First-principles data

ZrCp(NMe2)3 adsorbed on hydroxylated bixbyite In2O3(111), with 3.4 bridging OH per nm², coverage 0.56 per nm², intact | r2SCAN+rVV10 (remark: a bond of the surface opens) | net Bader charge of the adsorbate: 0.15 e | adsorbate-induced shift of the vacuum level: -0.24 eV
TS3 structure on the aqueous-phase pathway for Mo–O scission of MoO2(OH)-OMoO2OH (a molecular model of MoO3) by the HF2⁻ anion, 6 further explicit waters, etchant at 1 mol/L, a path on which the metal first binds the new group; at this point: Mo-O breaks | ωB97M-V/SMD//B3LYP-D4 | IAO partial charge of the central Mo: 2.00 e | IAO partial charge of the leaving oxygen atom: -0.74 e
Re (space group P63/mmc), freestanding 1.78 nm thick membrane with (0001) surface orientation, made, 8 atomic layers thick, [1-100] transport direction, T = 300 K | r2SCAN meta-GGA (remark: not checked against measurements) | Sharvin conductance per unit width: 23.4 G₀/nm | ballistic conductance normalised to cross-sectional area: 1.02 ×10¹⁵ S/m² | ballistic G/A as a fraction of the bulk value: 0.913 | σ/σ_bulk (same constant τ): 0.982
Cl-substituted α-Al2O3(1-102) (initially bare, 1.6 O replaced per nm², 2 Cl per replaced O), reaction O(surface) + Cl2(g) → 2 Cl(surface) + 1/2 O2(g), 1.22 nm² supercell | RPBE//r2SCAN+rVV10 (remark: not checked against measurements; a rebuilt layer, which a real surface needn't reach) | mean energy change of the reaction on going from zero to this coverage: -0.52 eV
Ta(110) with 0.8 F per nm² on its terrace, etch step *TaF3 + *F → TaF4(g) (the Ta is an adatom, and takes F from the terrace), 1.23 nm² cell | rev-vdW-DF2//r2SCAN+rVV10 (remark: not checked against measurements; its electronic state is in doubt; the open-shell product is less sure) | ΔE_rxn including desorption of the products: 3.11 eV
β-Si3N4(0001) with 6.0 NH2/nm² and 6.0 NH/nm², band of the scissor of NH2 bonded to Si (one mode per cell) at the reacting site after the step N-H* + SiH3(NiPr2) → N-SiH3* + HNiPr2, 1.5 nm² surface cell | DFT (PBEsol) (remark: not checked against measurements; the product may have lower forms; rough, from few k-points) | integrated IR absorption intensity per cell, summed over both in-plane polarisations: 4.0 km/mol
amorphous gallium-zinc oxide (2:1 Ga:Zn), O atom (neighbours Ga at 1.80 Å (which has 3 O), Ga at 1.84 Å (4 O), Zn at 2.00 Å (4 O); 2.81 Å from the defect) at an O vacancy (charge +1; the missing O was bonded to 2 Ga and 1 Zn; nearest metals Ga at 1.7 Å, Ga at 1.7 Å, Zn at 2.1 Å, Zn at 3.6 Å and Zn at 3.8 Å) | r2SCAN meta-GGA (remark: not checked against measurements; a learned potential made the glass; this form is never the stable one in HSE06) | ¹⁷O a_iso: -34.5 MHz | ¹⁷O hyperfine tensor eigenvalue closest to zero: -24.5 MHz | intermediate-magnitude principal value of the ¹⁷O hyperfine tensor: -24.9 MHz | largest-magnitude ¹⁷O A-tensor principal component: -54.1 MHz
non-crystalline HfO2 carrying 6.7 fluorine atoms per nm² of surface, surface Hf atom (bonded to 5 O and F, and to F of the adsorbate; 3.2 Å below the adsorbate-free surface's top heavy atom) beside reacted ClF3 (split into ClF2 (on Hf) and F (on Hf)), θ = 0.84 nm⁻² | r2SCAN+rVV10 (remark: one small patch, and a learned potential made the glass; the surface is metastable, as it has a lower form; other products may be lower) | shortest Hf–O bond length: 2.05 Å | longest Hf–O bond: 2.56 Å | hafnium–fluorine bond length: 2.15 Å | Hf–F bond length to the adsorbate: 2.03 Å
amorphous In-Zn oxide (In:Zn = 2:1), O atom (bonded to 2 In and 1 Zn; 3.17 Å from the defect) at interstitial H (charge -1; as H on metal; nearest metals Zn at 1.7 Å, In at 2.1 Å, In at 3.0 Å, Zn at 3.3 Å and In at 3.9 Å) | LAK on r2SCAN geometries (remark: such values missed their lab check; a learned potential made the glass; usually not the lowest form at this charge) | nuclear quadrupole coupling constant C_Q of ¹⁷O: 4.97 MHz
surface obtained by adding 2.5 F atoms per nm² to bare Mo(100), recoil ejection of MoF from the surface, whole MoF group kicked away from the surface along its normal, ligands shared with neighbours included, 9 Mo-Mo and 1 F-Mo surface bonds, Mo 1.67 Å below the topmost atom, 0.79 nm² slab cell at 0 K, single trajectory, 7.908 eV recoil | r2SCAN molecular dynamics | ΔE_pot at 167.4 fs: 6.31 eV | ΔE_pot at 216.43 fs: 6.70 eV
surface step Rh(CH2CHCH2)(CO)(ads) → Rh(CO)(ads) + CH2CHCH2(ads) on Al/Rh-terminated RhAl(110) with a preadsorbed AlCl coverage of 4.9 nm⁻², supercell area of 1.01 nm² | rev-vdW-DF2 | r(Rh···C) of the scissile bond in the transition structure: 3.49 Å | absolute value of the transition-state imaginary frequency, frozen slab: 112 cm⁻¹ | net charge on the adsorbate at the saddle point (Bader partitioning): -1.75 e | zero-point energy correction to the forward activation energy: -0.03 eV
ZnO (space group P63mc), Cd on Zn's site at the perfect basal screw dislocation, Burgers vector 1/3⟨11-20⟩, line along ⟨11-20⟩, core structure: shuffle set, in the middle of a six-membered ring, one defect per 12.9 Å of line | r2SCAN meta-GGA | Cd nearest-neighbour distance at the dislocation core (q = 0): 2.19 Å | Loewdin partial charge of the cadmium atom at the dislocation core, for overall defect charge 0: 1.42 e | separation between the most favourable binding site and the centre of the dislocation core in charge state 0: 1.2 Å | excess Voronoi volume, in the undecorated dislocation core, of the lowest-energy site for defect charge 0: -0.4 %
pristine Ru(0001), band of the up-and-down vibration of H bonded to three Ru (mixed with the in-plane vibration of H bonded to three Ru; 3 modes per cell) at the reacting site before the step SiH2* → SiH* + H* (earlier: SiH4 dissociates at its bond to H, then the fragment gives H to the face), 1.0 nm² surface cell | rev-vdW-DF2 (remark: such values missed their lab check in r2SCAN+rVV10; one H had left the Si atom beforehand, which the equation doesn't show) | intensity-weighted average harmonic wavenumber: 1251 cm⁻¹
H:Si0.5Ge0.5(100)-2×1 with one terminal H on each of the two atoms of every dimer, recoil ejection of H from the surface, kick 25° from the outward normal at a random open azimuth to the outermost H, which has 1 H-Ge bond to the surface, 1.22 nm² cell at 0 K | PBEsol on r2SCAN geometries (remark: not checked against measurements) | energy to remove a neutral H atom to infinity without relaxation: 3.16 eV
gaseous LiMe, name: methyllithium | binary-encounter-Bethe (BEB) theory on G0W0 levels//ωB97X-D3(BJ) (remark: this method missed its lab check) | maximum total electron ionization cross section σ_max: 6.72 Å²
adsorbate-free β-Ga2O3(010), surface O atom (bonded to 4 Ga; 1.6 Å below the adsorbate-free surface's top heavy atom) beside reacted AlMe3 (split into C2H6Al (on Ga and O) and CH3 (on Ga)), θ = 0.73 nm⁻² | PBEsol ΔSCF on r2SCAN+rVV10 geometries (remark: its lab check passed, but had no case like this; the surface is metastable, as it has a lower form; other products may be lower) | O 1s BE (vs. E_vac of the adsorbate-free surface, one-point calibration to experiment): 536.92 eV | oxygen 1s core-electron binding energy shift (ΔCEBE) from the same level in the substrate: 0.49 eV
a Ge dangling bond (backed by three Ge) with added OH near the interface of GeO2 on Ge(001), 1.5 Å into the Ge from interface 2 | HISS (remark: one site in one model; shallow levels aren't counted; a lower structure may be missing) | thermodynamically stable charge state across the entire band gap of Ge: 0.00 e
dissociation of adsorbed HCOOH to adsorbed HCOO and H on Rh(211) with 1.7 preadsorbed acetylacetonate ligands per nm², 1.78 nm² cell, acac: acetylacetonate | RPBE//rev-vdW-DF2 (remark: any barrier to entering the layer is left out) | saddle-point energy with respect to the gaseous reactant: 0.11 eV
hexagonal La2O3 (space group P-3m1), N_O defect, net magnetization 0 μB (q = +1), 1 μB (q = 0), metastable geometry for q = +1 | HISS + one-dimensional multiphonon theory with HSE06 coupling (remark: one charge is never the lowest (negative U); a lower electronic state was found; the carrier changes its orbital on the way; the host also self-traps holes; from an extrapolated curve; such values missed their lab check badly, and real capture can be far faster) | hole capture cross section by direct multiphonon emission at 300 K for the defect in charge state 0: 1.4e-15 cm²
interstitial Fe inside the layer in free-standing monolayer InSe | r2SCAN+rVV10 (remark: the same atoms are lower as another defect; not checked against measurements) | binding energy of the free neutral atom to the sheet (positive if bound): 2.61 eV
GaN, Be_Ga–B_Ga center, charge 0, Cs symmetry, local vibrational mode: the 9th highest of 11, in a phonon gap | r2SCAN meta-GGA | kinetic energy distribution (KED) fraction for the Be atom in the defect: 0.32 | kinetic energy distribution (KED) fraction for the B atom in the defect: 0.10 | fractional contribution to the kinetic energy of the mode from one nitrogen atom located 1.67 Å from the defect boron: 0.07 | fractional contribution to the kinetic energy of the mode from one nitrogen atom located 1.66 Å from the defect boron: 0.07 | fractional contribution to the kinetic energy of the mode from one nitrogen atom located 1.65 Å from the defect boron: 0.07 | fractional contribution to the kinetic energy of the mode from one nitrogen atom located 1.60 Å from the defect boron: 0.06
O vacancy near the interface of SiO2 deposited on the polar faces of GaN, 1.1 Å into the amorphous SiO2 from interface 2, the N face, (000-1), of GaN against SiO2, total charge 0, reaction: Si-Si + HF → Si-F + H-Si | RPBE (remark: one path at one site in one model; more than one step, with one saddle converged; not checked against measurements) | energy of the transition state with respect to the neutral site plus free HF: 1.94 eV
sinoite (Si2N2O), P_Si–Al_Si center, in the q = 0 charge state | r2SCAN meta-GGA | Si Bader charge averaged over 2 atoms located 3.3 Å from the center of the defect: 3.13 e | Si Bader charge averaged over 2 atoms located 3.4 Å from the center of the defect: 3.12 e | Si Bader charge averaged over 2 atoms located 3.9 Å from the center of the defect: 3.13 e | Si Bader charge averaged over 2 atoms located 4.0 Å from the center of the defect: 3.13 e
(110) surface of diamond covered with hydrogen except at the reaction site, reaction C2H2(g) → C2H2* (addition to dangling bonds; one C atom bonds to each site) at two top atoms that face each other across a trough (bare C and bare C), 1.07 nm² supercell | transition-state theory on HSE06-D3(BJ)//r2SCAN+rVV10 (remark: r2SCAN+rVV10 missed its lab check on barriers) | base-10 logarithm of the per-site rate (s⁻¹, per free site) of barrier crossing from the gas at 1 Torr and 700 °C: 1.9 | base-10 logarithm of the per-site rate (s⁻¹, per free site) of barrier crossing from the gas at 1 Torr and 900 °C: 2.2 | base-10 logarithm of the per-site rate (s⁻¹, per free site) of barrier crossing from the gas at 1 Torr and 1100 °C: 2.4 | lg(k/s⁻¹), adsorbed state → TS, at 700 °C: 8.9